DFT results

compound  space group  case  functional  result
Al₂NiRu  P4/mmm, tetragonal  -  PET-OMat-S (machine-learned potential)  arithmetic mean of the Voigt and Reuss shear moduli 96.65 GPa; Young's modulus (Voigt–Reuss–Hill average) 243.8 GPa; elastic stiffness constant C11 265.6 GPa; elastic stiffness constant C12 124.4 GPa; elastic stiffness constant C13 114.4 GPa; elastic stiffness constant C33 296.8 GPa
Al₆VY  Cmcm, orthorhombic  ordered Amm2 structure with 100% unlike-atom pairs  PET-OMAD-S (machine-learned potential)  arithmetic mean of the Voigt and Reuss shear moduli 62.00 GPa; Young's modulus (Voigt–Reuss–Hill average) 151.2 GPa; highest phonon frequency at q = 0 for the cell used in the calculation 369.4 cm^-1; energy relative to the I4mm ordering 68.34 meV/atom; ν_VRH 0.220; polycrystalline P-wave velocity 6.776 km s⁻¹
Hf₂LaKO₆  Pmm2, orthorhombic  -  SevenNet-l3i5 (machine-learned potential)  arithmetic mean of the Voigt and Reuss shear moduli 75.93 GPa; Young's modulus (Voigt–Reuss–Hill average) 194.2 GPa; ν_VRH 0.278; polycrystalline P-wave velocity 5.777 km s⁻¹; transverse wave speed c_T in a polycrystalline solid 3.202 km s⁻¹; Debye temperature from elastic wave velocities 439.1 K
Sc3Al2InN6  C2/m  -  MACE-MPA-0 (machine-learned potential)  arithmetic mean of the Voigt and Reuss shear moduli 128.1 GPa; Young's modulus (Voigt–Reuss–Hill average) 317.5 GPa
Fe₄MnV  P6̄m2, hexagonal  -  MACE-MPA-0 (machine-learned potential)  arithmetic mean of the Voigt and Reuss shear moduli 74.64 GPa; Young's modulus (Voigt–Reuss–Hill average) 186.0 GPa; elastic stiffness constant C11 241.9 GPa; elastic stiffness constant C12 74.60 GPa; elastic stiffness constant C13 60.49 GPa; elastic stiffness constant C33 226.8 GPa
CoZrGe₂  Pmc2₁, orthorhombic  -  PET-OMat-S (machine-learned potential)  arithmetic mean of the Voigt and Reuss shear moduli 41.79 GPa; Young's modulus (Voigt–Reuss–Hill average) 111.9 GPa; ν_VRH 0.339; polycrystalline P-wave velocity 4.796 km s⁻¹; transverse wave speed c_T in a polycrystalline solid 2.368 km s⁻¹; Debye temperature from elastic wave velocities 311.2 K
HfGeO₄  I4₁md, tetragonal  -  SevenNet-l3i5 (machine-learned potential)  arithmetic mean of the Voigt and Reuss shear moduli 95.95 GPa; Young's modulus (Voigt–Reuss–Hill average) 248.0 GPa; elastic stiffness constant C11 383.8 GPa; elastic stiffness constant C12 21.20 GPa; elastic stiffness constant C13 147.2 GPa; elastic stiffness constant C33 439.4 GPa
TiSiO4  Pmc21  -  DFT-PBEsol  arithmetic mean of the Voigt and Reuss shear moduli 22.67 GPa; Young's modulus (Voigt–Reuss–Hill average) 45.65 GPa
Ni₄Pd₂PtMn  P4mm, tetragonal  -  PET-OMat-S (machine-learned potential)  arithmetic mean of the Voigt and Reuss shear moduli 74.44 GPa; Young's modulus (Voigt–Reuss–Hill average) 194.1 GPa; elastic stiffness constant C11 232.2 GPa; elastic stiffness constant C12 137.3 GPa; elastic stiffness constant C13 133.1 GPa; elastic stiffness constant C33 215.5 GPa
HfNb5Ti4Si6  Amm2  -  SevenNet-l3i5 (machine-learned potential)  arithmetic mean of the Voigt and Reuss shear moduli 72.16 GPa; Young's modulus (Voigt–Reuss–Hill average) 189.1 GPa
InPNi2O6  R3  -  CHGNet 0.3.0 (machine-learned potential)  arithmetic mean of the Voigt and Reuss shear moduli 51.63 GPa; Young's modulus (Voigt–Reuss–Hill average) 141.2 GPa; elastic stiffness constant C11 266.6 GPa; elastic stiffness constant C12 159.7 GPa; elastic stiffness constant C13 123.7 GPa; elastic stiffness constant C33 253.7 GPa
ordered Ge₀.₃Si₀.₇  R3m, rhombohedral  -  Tersoff (force field)  arithmetic mean of the Voigt and Reuss shear moduli 53.84 GPa; Young's modulus (Voigt–Reuss–Hill average) 134.8 GPa; elastic stiffness constant C11 172.6 GPa; elastic stiffness constant C12 55.42 GPa; elastic stiffness constant C13 44.79 GPa; elastic stiffness constant C33 180.7 GPa